Calculated properties

Crystal, System, Functional, Remark, Result
a-Ta2O5 slab with 4.7 surface OH per nm², "reaction HfCp(NMe2)3 → Hf(C5H5)(NMe2)2* + NMe2* (HfCp(NMe2)3 = (cyclopentadienyl)tris(dimethylamido)hafnium), 1.27 nm² slab cell, gas phase at 10 Pa", transition-state theory on HSE06-D3(BJ)//r2SCAN+rVV10, r2SCAN+rVV10 missed its lab check on sticking probabilities; one patch of a glass that a learned potential made; the slab has a lower form; with estimated vibrations, "log10 of the first-order rate constant for reaction of the adsorbed species, in s⁻¹, at 250 °C 9.9"
clean platinum (111) surface, "reaction aniline → C6H6N* + H* (by C-H scission), 1.07 nm² slab cell, gas phase at 10 Pa", transition-state theory on optB88-vdW//r2SCAN+rVV10, r2SCAN+rVV10 missed its lab check on sticking probabilities; its electronic state is in doubt; with estimated vibrations, "log10 of the first-order rate constant for reaction of the adsorbed species, in s⁻¹, at 250 °C -0.9"
pristine TiN(100), "reaction [C4H7O]* + Mo(NtBu)2(NMe2)2 → NMe2* + [C4H7O]Mo(NtBu)2(NMe2)* (Mo(NtBu)2(NMe2)2 = bis(tert-butylimido)bis(dimethylamido)molybdenum) at a full inhibitor layer of butanal (bound by butanal → C4H7O* + ½ H2; 5.6 per nm²), 1.78 nm² slab cell, gas phase at 10 Pa", transition-state theory on optB88-vdW//r2SCAN+rVV10, "not checked against measurements; from a constrained structure, not a true saddle; its electronic state is in doubt; with estimated vibrations", "log10 of the first-order rate constant for reaction of the adsorbed species, in s⁻¹, at 250 °C -49.7"
"NH2/NH-terminated amorphous Si3N4 (4.3 NH2/nm², 4.3 NH/nm²)", "reaction [C2F3O2]* + Ru(EtCp)2 → EtCp* + [C2F3O2]Ru(EtCp) (Ru(EtCp)2 = bis(ethylcyclopentadienyl)ruthenium) at a full inhibitor layer of CF3COOH (bound by CF3COOH + NH2* → C2O2F3* + NH3; 3.4 per nm²), less one molecule per cell,, 1.16 nm² slab cell, gas phase at 10 Pa", transition-state theory on HSE06-D3(BJ)//r2SCAN+rVV10, "not checked against measurements; from a constrained structure, not a true saddle; its edge-sharing tetrahedra may be unusually reactive; one patch of a glass that a learned potential made; the slab has a lower form; with estimated vibrations", "log10 of the first-order rate constant for reaction of the adsorbed species, in s⁻¹, at 250 °C -37.8"
a-SiO2 slab with 4.1 surface OH per nm², "reaction MoF6 → MoF5* + F* at a full inhibitor layer of trimethoxy(propyl)silane (bound by Si(nPr)(OMe)3 + H* → SiC5H13O2* + CH4O; 2.8 per nm²), 1.45 nm² slab cell, gas phase at 10 Pa", transition-state theory on rev-vdW-DF2//r2SCAN+rVV10, "not checked against measurements; an inhibitor lifts off the surface, over an unknown barrier; an unconfirmed saddle; includes a rearrangement of the surface; one patch of a glass that a learned potential made; the slab has a lower form; with estimated vibrations", "log10 of the first-order rate constant for reaction of the adsorbed species, in s⁻¹, at 400 °C -0.5"
amorphous HfO2 with 6.7 OH per nm², "reaction O-H* + Hf(MeCp)2Me(OMe) → O-Hf(MeCp)2Me* + MeOH (Hf(MeCp)2Me(OMe) = methoxo(methyl)bis(methylcyclopentadienyl)hafnium) at a full inhibitor layer of acetylacetone (enol) (bound by Hacac + OH* → C5H7O2* + H2O; 3.3 per nm²), less one molecule per cell,, 1.19 nm² cell, gas at 10 Pa", transition-state theory on rev-vdW-DF2//r2SCAN+rVV10, not checked against measurements; a spectator ligand has slipped on or left its metal; one patch of a glass that a learned potential made; with estimated vibrations, "log10 of the first-order rate constant for reaction of the adsorbed species, in s⁻¹, at 250 °C -11.4"
clean copper (111) surface, "reaction RuO4 → RuO3* + O* at a full inhibitor layer of benzenethiol (bound by PhSH → C6H5S* + ½ H2; 5.4 per nm²), less one molecule per cell,, 1.48 nm² slab cell, gas phase at 10 Pa", transition-state theory on rev-vdW-DF2//r2SCAN+rVV10, "not checked against measurements; from a constrained structure, not a true saddle; the adsorbed precursor is ionized, so this holds only at about one per cell; the inhibitors move aside, over an unknown barrier; the top may be a constrained point on the way into the layer; with estimated vibrations", "log10 of the first-order rate constant for reaction of the adsorbed species, in s⁻¹, at 250 °C 1.5"
"amorphous Al2O3 slab with a coverage of 7.2 OH nm⁻², holding the Ru(dmbd)(CO)2 fragment left when Ru(dmbd)(CO)3 loses CO", "reaction Ru(dmbd)(CO)2* + H2 → Ru(dmbd)(CO)(H2)* + CO (with the co-reactant's H-H bond parted), 1.11 nm² slab cell, gas phase at 10 Pa", transition-state theory on rev-vdW-DF2//r2SCAN+rVV10, not checked against measurements; one patch of a glass that a learned potential made; the slab has a lower form; with estimated vibrations, "log10 of the first-order rate constant for reaction of the adsorbed species, in s⁻¹, at 250 °C -7.1"
clean ruthenium (0001) surface, "reaction [C4H9S]* + HfCp2Cl2 → Cl* + [C4H9S]Hf(C5H5)2Cl (HfCp2Cl2 = dichlorobis(cyclopentadienyl)hafnium) at a full inhibitor layer of butanethiol (bound by BuSH → C4H9S* + ½ H2; 5.7 per nm²), 1.57 nm² slab cell, gas phase at 10 Pa", transition-state theory on optB88-vdW//r2SCAN+rVV10, "not checked against measurements; from a constrained structure, not a true saddle; with estimated vibrations", "log10 of the first-order rate constant for reaction of the adsorbed species, in s⁻¹, at 250 °C -62.2"
clean tungsten (110) surface, "reaction Hf(NMe2)4 → Hf(NMe2)3* + NMe2* (Hf(NMe2)4 = tetrakis(dimethylamido)hafnium) at a full inhibitor layer of butanethiol (bound by BuSH → C4H9* + S* + ½ H2; 2.7 per nm²), 1.48 nm² slab cell, gas phase at 10 Pa", transition-state theory on optB88-vdW//r2SCAN+rVV10, "not checked against measurements; the inhibitors move aside, over an unknown barrier; with estimated vibrations", "log10 of the first-order rate constant for reaction of the adsorbed species, in s⁻¹, at 250 °C -4.7"
a-TiO2 slab with 4.1 surface OH per nm², "reaction MoO2Br2 → MoO2Br* + Br*, 1.46 nm² slab cell, gas phase at 10 Pa", transition-state theory on ωB97M-V//r2SCAN+rVV10, r2SCAN+rVV10 missed its lab check on sticking probabilities; one patch of a glass that a learned potential made; the saddle may be that of another motion; with estimated vibrations, "log10 of the first-order rate constant for reaction of the adsorbed species, in s⁻¹, at 250 °C 10.5"
"hydroxylated (-111) surface of monoclinic ZrO2, with 4.5 bridging OH groups per nm²", "reaction [C6H5N]H* + Ru(EtCp)2 → [C6H5N]Ru(EtCp)* + EtCpH (Ru(EtCp)2 = bis(ethylcyclopentadienyl)ruthenium) at a full inhibitor layer of aniline (bound by aniline + OH* → C6H6N* + H2O; 2.3 per nm²), less one molecule per cell,, 1.33 nm² slab cell, gas phase at 10 Pa", transition-state theory on HSE06-D3(BJ)//r2SCAN+rVV10, not checked against measurements; with estimated vibrations, "log10 of the first-order rate constant for reaction of the adsorbed species, in s⁻¹, at 250 °C -18.5"
a-WO3 with 4.1 OH/nm² (W native oxide model), "reaction MoOF4 → MoOF3* + F*, 1.46 nm² slab cell, gas phase at 10 Pa", transition-state theory on ωB97M-V//r2SCAN+rVV10, r2SCAN+rVV10 missed its lab check on sticking probabilities; one patch of a glass that a learned potential made; other bonds change too; with estimated vibrations, "log10 of the first-order rate constant for reaction of the adsorbed species, in s⁻¹, at 250 °C 7.8"
Cu2O(100) with 5.6 bridging OH per nm² (a model of copper's native oxide), "reaction O-H* + MoCl5 → O-MoCl4* + HCl at a full inhibitor layer of aniline (bound by aniline + OH* → C6H6N* + H2O; 4.2 per nm²), 1.43 nm² cell, gas at 10 Pa", transition-state theory on optB88-vdW//r2SCAN+rVV10, "not checked against measurements; the adsorbed precursor is ionized, so this holds only at about one per cell; with estimated vibrations", "log10 of the first-order rate constant for reaction of the adsorbed species, in s⁻¹, at 400 °C -4.0"
H-passivated Si(100)-2×1 with each dimer atom bonded to one H, "reaction Si-H* + HfCp(OMe)3 → Si-Hf(C5H5)(OMe)2* + MeOH (HfCp(OMe)3 = (cyclopentadienyl)trimethoxohafnium), 1.18 nm² slab cell, gas phase at 10 Pa", transition-state theory on optB88-vdW//r2SCAN+rVV10, r2SCAN+rVV10 missed its lab check on sticking probabilities; with estimated vibrations, "log10 of the first-order rate constant for reaction of the adsorbed species, in s⁻¹, at 250 °C -0.4"
"amorphous Si2N2O with 1.7 NH2, 3.4 OH and 3.4 NH per nm²", "reaction O-[C3H9Si]* + MoO2Cl2 → O-MoOCl2(O[C3H9Si])* at a full inhibitor layer of (dimethylamino)trimethylsilane (bound by SiMe3(NMe2) + H* → SiC3H9* + C2H7N; 2.5 per nm²), 1.18 nm² cell, gas at 10 Pa", transition-state theory on HSE06-D3(BJ)//r2SCAN+rVV10, not checked against measurements; its edge-sharing tetrahedra may be unusually reactive; one patch of a glass that a learned potential made; the slab has a lower form; with estimated vibrations, "log10 of the first-order rate constant for reaction of the adsorbed species, in s⁻¹, at 400 °C -2.4"